First-principles data

[r²SCAN] Sr8Ni [Fm-3m]: shear modulus = 7.1 GPa, Young's modulus = 17.9 GPa, Poisson ratio = 0.27, density = 2.80 g/cm³, hydrostatic bulk modulus = 13.0 GPa, universal anisotropy index = 1.9
[r²SCAN] Hf2ZrPd4P4 [Pm]: shear modulus = 68.1 GPa, Young's modulus = 178 GPa, Poisson ratio = 0.30, density = 9.03 g/cm³, hydrostatic bulk modulus = 150 GPa, universal anisotropy index = 0.28
[r2SCAN+rVV10] potassium acid carbonate [P21/c]: shear modulus = 11.7 GPa, Young's modulus = 31.1 GPa, Poisson ratio = 0.33, density = 2.28 g/cm³, hydrostatic bulk modulus = 26.7 GPa, universal anisotropy index = 3.2 [experiment: density 2170 kg/m³ (298 K)]
[r²SCAN] Mg2ZnBN3 [P63/mmc]: shear modulus = 44.8 GPa, Young's modulus = 119 GPa, Poisson ratio = 0.33, density = 3.27 g/cm³, hydrostatic bulk modulus = 119 GPa, universal anisotropy index = 1.2
[r²SCAN] PrFe4B4 [P42/n]: shear modulus = 110 GPa, Young's modulus = 268 GPa, Poisson ratio = 0.21, density = 6.86 g/cm³, hydrostatic bulk modulus = 156 GPa, universal anisotropy index = 0.24
[r²SCAN] Ba5YO6 [C2/m]: shear modulus = 41.6 GPa, Young's modulus = 107 GPa, Poisson ratio = 0.28, density = 6.16 g/cm³, hydrostatic bulk modulus = 82.4 GPa, universal anisotropy index = 0.02
[r²SCAN] Cs2KAgF6 [Fm-3m]: shear modulus = 17.6 GPa, Young's modulus = 45.7 GPa, Poisson ratio = 0.29, density = 4.48 g/cm³, hydrostatic bulk modulus = 37.1 GPa, universal anisotropy index = 1.1
[r²SCAN] Ca4P6N12S [I-43m]: shear modulus = 59.0 GPa, Young's modulus = 156 GPa, Poisson ratio = 0.32, density = 2.79 g/cm³, hydrostatic bulk modulus = 148 GPa, universal anisotropy index = 0.09
[r²SCAN] ScSn2 [Cmcm]: shear modulus = 40.9 GPa, Young's modulus = 102 GPa, Poisson ratio = 0.25, density = 6.62 g/cm³, hydrostatic bulk modulus = 67.5 GPa, universal anisotropy index = 0.40
[r²SCAN] Ba3Sc2O5Se [P4/mmm]: shear modulus = 46.3 GPa, Young's modulus = 117 GPa, Poisson ratio = 0.27, density = 5.47 g/cm³, hydrostatic bulk modulus = 80.4 GPa, universal anisotropy index = 0.58
[r²SCAN] ZrNiCu4 [F-43m]: shear modulus = 64.5 GPa, Young's modulus = 171 GPa, Poisson ratio = 0.33, density = 8.63 g/cm³, hydrostatic bulk modulus = 165 GPa, universal anisotropy index = 0.01
[r²SCAN] Sr2Au3ZnAl4 [P-4m2]: shear modulus = 30.1 GPa, Young's modulus = 80.0 GPa, Poisson ratio = 0.33, density = 7.41 g/cm³, hydrostatic bulk modulus = 77.9 GPa, universal anisotropy index = 0.27
[r2SCAN+rVV10] BaCaMgSbP [Cmc21]: shear modulus = 24.4 GPa, Young's modulus = 61.2 GPa, Poisson ratio = 0.25, density = 3.92 g/cm³, hydrostatic bulk modulus = 40.3 GPa, universal anisotropy index = 0.81
[r²SCAN] Ba2Ag3Al5 [Ibam]: shear modulus = 26.2 GPa, Young's modulus = 67.9 GPa, Poisson ratio = 0.30, density = 5.15 g/cm³, hydrostatic bulk modulus = 55.9 GPa, universal anisotropy index = 0.77
[r²SCAN] Ni9InGa2 [P4/mmm]: shear modulus = 83.5 GPa, Young's modulus = 219 GPa, Poisson ratio = 0.31, density = 9.33 g/cm³, hydrostatic bulk modulus = 192 GPa, universal anisotropy index = 1.2
[r²SCAN] LaY4Mg5 [P4/mmm]: shear modulus = 21.6 GPa, Young's modulus = 55.0 GPa, Poisson ratio = 0.28, density = 3.59 g/cm³, hydrostatic bulk modulus = 40.9 GPa, universal anisotropy index = 3.9
[r²SCAN] PdSn5 [I4/mcm]: shear modulus = 13.1 GPa, Young's modulus = 36.4 GPa, Poisson ratio = 0.39, density = 7.60 g/cm³, hydrostatic bulk modulus = 55.6 GPa, universal anisotropy index = 2.1
[r2SCAN+rVV10] Sr4Se3S [R-3m]: shear modulus = 32.1 GPa, Young's modulus = 78.8 GPa, Poisson ratio = 0.23, density = 4.35 g/cm³, hydrostatic bulk modulus = 48.5 GPa, universal anisotropy index = 0.65
[r²SCAN] CaCuScTe2Se [Cmcm]: shear modulus = 28.8 GPa, Young's modulus = 72.9 GPa, Poisson ratio = 0.27, density = 5.42 g/cm³, hydrostatic bulk modulus = 52.3 GPa, universal anisotropy index = 0.30
[r²SCAN] ScMg3Ag4 [P4/mmm]: shear modulus = 33.1 GPa, Young's modulus = 86.3 GPa, Poisson ratio = 0.31, density = 6.14 g/cm³, hydrostatic bulk modulus = 74.0 GPa, universal anisotropy index = 1.8
[r2SCAN+rVV10] C10H22Br2N4O2 [P-1]: shear modulus = 7.6 GPa, Young's modulus = 20.0 GPa, Poisson ratio = 0.32, density = 1.85 g/cm³, hydrostatic bulk modulus = 17.7 GPa, universal anisotropy index = 1.7
[r²SCAN] SrIr2Ge2 [I4/mmm]: shear modulus = 72.5 GPa, Young's modulus = 177 GPa, Poisson ratio = 0.22, density = 10.8 g/cm³, hydrostatic bulk modulus = 97.7 GPa, universal anisotropy index = 0.51
[r2SCAN+rVV10] Sn6PTe3S2 [C2/m]: shear modulus = 26.5 GPa, Young's modulus = 68.4 GPa, Poisson ratio = 0.29, density = 6.10 g/cm³, hydrostatic bulk modulus = 53.8 GPa, universal anisotropy index = 1.8
[r2SCAN+U] HfMoO4 [I41/amd]: shear modulus = 145 GPa, Young's modulus = 371 GPa, Poisson ratio = 0.28, density = 8.98 g/cm³, hydrostatic bulk modulus = 278 GPa, universal anisotropy index = 0.85
[r²SCAN] Cu5In2S7 [C2]: shear modulus = 24.0 GPa, Young's modulus = 65.4 GPa, Poisson ratio = 0.36, density = 4.71 g/cm³, hydrostatic bulk modulus = 80.6 GPa, universal anisotropy index = 1.3
[r²SCAN] Ba8Pt3Si43 [R32]: shear modulus = 58.5 GPa, Young's modulus = 143 GPa, Poisson ratio = 0.22, density = 4.29 g/cm³, hydrostatic bulk modulus = 85.1 GPa, universal anisotropy index = 0.12
[r2SCAN+rVV10] C3H5N5O6 [P-1]: shear modulus = 7.9 GPa, Young's modulus = 21.1 GPa, Poisson ratio = 0.33, density = 1.93 g/cm³, hydrostatic bulk modulus = 20.5 GPa, universal anisotropy index = 4.5
[r²SCAN] CaNbGe [P4/nmm]: shear modulus = 37.4 GPa, Young's modulus = 93.7 GPa, Poisson ratio = 0.25, density = 5.16 g/cm³, hydrostatic bulk modulus = 63.3 GPa, universal anisotropy index = 2.2
[r²SCAN] Sm2ReO5 [P4/n]: shear modulus = 68.0 GPa, Young's modulus = 177 GPa, Poisson ratio = 0.30, density = 8.77 g/cm³, hydrostatic bulk modulus = 144 GPa, universal anisotropy index = 0.11
[r²SCAN] SrSn2 [R-3m]: shear modulus = 27.5 GPa, Young's modulus = 66.4 GPa, Poisson ratio = 0.21, density = 5.20 g/cm³, hydrostatic bulk modulus = 38.1 GPa, universal anisotropy index = 0.12
[r2SCAN+U] BaNi(SeO3)2 [C2/c]: shear modulus = 23.3 GPa, Young's modulus = 60.1 GPa, Poisson ratio = 0.29, density = 4.65 g/cm³, hydrostatic bulk modulus = 40.4 GPa, universal anisotropy index = 1.3
[r²SCAN] Ag2Zn7Ga2 [C2/m]: shear modulus = 15.8 GPa, Young's modulus = 44.5 GPa, Poisson ratio = 0.41, density = 7.70 g/cm³, hydrostatic bulk modulus = 78.3 GPa, universal anisotropy index = 7.4